PET-OMat-S (machine-learned potential) run on InVC2 (P6_3mc, No. 186), (10-10) face, 8.9 Å slab finished: surface energy σ = 1.4 J m⁻²
DFT (r2SCAN) run on SrBi2O6 (P-31m, No. 162), (11-20) face, 11.1 Å slab finished: surface energy σ = 1.1 J m⁻²